* H loss from cyclo[CH2CH2CH2CH2CH2CH2]* to the surface, giving cyclo[CH2CH2CH2CH2CH2CH]* + H*, on Pt(111): rev-vdW-DF2 (remark: not checked against measurements) ΔE_rxn (species adsorbed separately) -0.10 eV
* CH4* → CH3* + H* on Rh(211) at a CH3 precoverage of 7.5 nm⁻², 1.07 nm² cell: RPBE//rev-vdW-DF2 (remark: not checked against measurements) ΔE_rxn (species adsorbed separately) 1.77 eV
* the reaction IrO(chd)* → IrO* + chd* on Ir(100), chd: 1,3-cyclohexadiene: rev-vdW-DF2 (remark: this method puts whole depositions too far uphill) ΔE_rxn (species adsorbed separately) -1.20 eV
* bond-breaking step that turns adsorbed RuH(PF3) into adsorbed Ru(PF3) plus hydrogen adatom on Al/Ru-terminated RuAl(110): r2SCAN+rVV10//rev-vdW-DF2 (remark: this method puts whole depositions too far uphill; a ligand is bound by another atom than usual; the slab's lower magnetic state isn't used) ΔE_rxn (species adsorbed separately) 0.38 eV
* cyclo[CCCH2CHCHCHCHCH](ads) → cyclo[CCCH2CCHCHCHCH](ads) + H(ads) over Al/Cu-terminated θ-CuAl2(101): optB88-vdW//rev-vdW-DF2 (remark: not checked against measurements) ΔE_rxn (species adsorbed separately) 0.88 eV
* reaction ZrHBr3* → ZrBr3* + H* on Al-terminated D023-ZrAl3(110): r2SCAN+rVV10//rev-vdW-DF2 (remark: this method puts whole depositions too far uphill) ΔE_rxn (species adsorbed separately) 0.59 eV
* reaction TiCl4* + SiCl3* → TiCl3* + SiCl4* on the Si/Ti-terminated Ti5Si3(0001) surface: rev-vdW-DF2 (remark: this method puts whole depositions too far uphill; the program warned about an electronic state) ΔE_rxn (species adsorbed separately) 0.17 eV